First-principles data

r²SCAN+rVV10 gives amorphous Ge$_{27}$Sb$_{33}$Te$_{40}$ (remark: a learned potential made the glass; this method failed its lab check; its conductivities tend to be low) a vibrational thermal conductivity at 600 K in the Allen–Feldman model of 0.155 W m⁻¹ K⁻¹.
r²SCAN+rVV10 predicts that amorphous Ge$_{41}$Si$_{25}$Se$_{29}$S$_{5}$ (remark: a learned potential made the glass; this method failed its lab check; its conductivities tend to be low) has a vibrational thermal conductivity at 600 K in the Allen–Feldman model of 0.249 W m⁻¹ K⁻¹.
r²SCAN+rVV10 gives amorphous 50Al$_{2}$O$_{3}$-31.8Sc$_{2}$O$_{3}$-18.2SiO$_{2}$ (mol%) (remark: a learned potential made the glass; this method failed its lab check; its conductivities tend to be low) a vibrational thermal conductivity at 100 K in the Allen–Feldman model of 0.531 W m⁻¹ K⁻¹, a vibrational thermal conductivity at 150 K in the Allen–Feldman model of 0.805 W m⁻¹ K⁻¹, a vibrational thermal conductivity at 200 K in the Allen–Feldman model of 1.01 W m⁻¹ K⁻¹, a vibrational thermal conductivity at 250 K in the Allen–Feldman model of 1.15 W m⁻¹ K⁻¹, a vibrational thermal conductivity at 400 K in the Allen–Feldman model of 1.38 W m⁻¹ K⁻¹ and a vibrational thermal conductivity at 500 K in the Allen–Feldman model of 1.46 W m⁻¹ K⁻¹.
r²SCAN+rVV10 predicts that amorphous 88.9HfO$_{2}$·11.1Al$_{2}$O$_{3}$ (remark: a learned potential made the glass; this method failed its lab check; its conductivities tend to be low) has a vibrational thermal conductivity at 100 K in the Allen–Feldman model of 0.390 W m⁻¹ K⁻¹, a vibrational thermal conductivity at 150 K in the Allen–Feldman model of 0.553 W m⁻¹ K⁻¹, a vibrational thermal conductivity at 200 K in the Allen–Feldman model of 0.683 W m⁻¹ K⁻¹, a vibrational thermal conductivity at 250 K in the Allen–Feldman model of 0.780 W m⁻¹ K⁻¹, a vibrational thermal conductivity at 400 K in the Allen–Feldman model of 0.942 W m⁻¹ K⁻¹ and a vibrational thermal conductivity at 500 K in the Allen–Feldman model of 0.994 W m⁻¹ K⁻¹.